Computed values

Ge3Si3C2 in Pmm2, at 3 GPa by N12 → calculated VBM–CBM gap 0.00 eV